Simulation summary

compound	space group	theory	result
Sr3(AsO4)2	R-3m	AFQMC on cohesion (with the RPA's size correction)	cohesive energy by AFQMC 5.127 eV per atom; share of the cohesive energy that comes from correlation 41 %
Cs2SiCl6	Fm-3m	r²SCAN+rVV10	formation energy -1.89 eV/atom
(221) B2 TiBe surface	-	GGA-PBEsol	work function 4.05 eV
PrMnCoSi2	I-4m2	r²SCAN	volume 16.7 Å³/atom
LaVGe3	P63/mmc	r²SCAN	shear modulus 68 GPa; Young's modulus 162 GPa
Mn3Pd5	Cmmm	revTPSS	formation energy -0.31 eV/atom
ZrSe2S	P21/m	diffusion Monte Carlo on cohesion (with LDA's fixed nodes, against r²SCAN+rVV10)	correction by diffusion Monte Carlo to the cohesive energy -0.08 eV per atom
trigonal Ti2C	R-3m	r²SCAN	resistivity times mean free path 12.2 10⁻¹⁶ Ω m²; resistivity times mean free path, along the best axis 10.3 10⁻¹⁶ Ω m²; resistivity times mean free path, along the worst axis 18.8 10⁻¹⁶ Ω m²; spin polarisation of the current, negative for the minority spin 0.00 %